rhombohedral aluminum fluoride, Mo at the Al position (Mo(Al)) / DD-RSH-CAM / minimum Mo–F interatomic distance in charge state -3: 2.07 Å / Mo displacement from the ideal lattice site, charge state -3: 0.21 Å